Ca2Co2BSi (Immm), -2% biaxial strain in the (100) plane / DFT (PBEsol) (remark: doubtful) / energy relative to the unstrained cell: 6.107 meV/atom
mercury selenide (Pnma), biaxial ε∥ = -0.75%, (100) plane / r2SCAN+D3(BJ) / energy relative to the unstrained cell: 0.615 meV/atom / mean in-plane stress, positive in tension: -0.472 GPa
barium strontium gallium silicide (Ba3SrGa4Si4) (P-6m2), uniaxial strain ε = -2.25% along [0001] / PET-MAD-S 1.6 (machine-learned potential) / energy relative to the unstrained cell: 3.621 meV/atom / uniaxial stress, positive in tension: -1.985 GPa
NaO2Cl (C2/c), uniaxially strained by +1% along [001], zero transverse strain / MACE-MPA-0 (machine-learned potential) / energy relative to the unstrained cell: 0.226 meV/atom / uniaxial stress, positive in tension: 0.456 GPa
TiNbMoAl (P4mm), +5.4% shear strain between [001] and [110] / SevenNet-0 (machine-learned potential) / energy relative to the unstrained cell: 6.681 meV/atom / shear stress: 2.453 GPa
Al2S2IBr (Cm), +2.4% shear strain between [010] and [100] / r2SCAN+D3(BJ) / energy relative to the unstrained cell: 0.457 meV/atom / shear stress: 0.214 GPa
CdSbP (C2), uniaxially strained by +1.5% along [100], zero transverse strain / DFT (PBEsol) / energy relative to the unstrained cell: 1.312 meV/atom / uniaxial stress, positive in tension: 1.077 GPa
CdHg3Te4 (I-42m), +4.5% shear strain between [001] and [110] / Stillinger-Weber (force field) / energy relative to the unstrained cell: 4.039 meV/atom / shear stress: 0.857 GPa
sphalerite zinc selenide, uniaxial strain ε = +3% along [001] / DFT (LDA) / energy relative to the unstrained cell: 3.287 meV/atom / uniaxial stress, positive in tension: 1.684 GPa
RuAl2 (I4/mmm), -0.75% uniaxial strain along [110] / HSEsol / energy relative to the unstrained cell: 0.943 meV/atom / uniaxial stress, positive in tension: -2.616 GPa
Sc3AlN4 (Cmmm), -0.5% biaxial strain in the (001) plane / DFT (PBEsol) / energy relative to the unstrained cell: 0.856 meV/atom / mean in-plane stress, positive in tension: -2.535 GPa
francium gallium oxide (FrGaO2) (I-42d), biaxial ε∥ = -3.6%, (001) plane / r2SCAN+D3(BJ)-ATM / energy relative to the unstrained cell: 13.54 meV/atom / mean in-plane stress, positive in tension: -3.211 GPa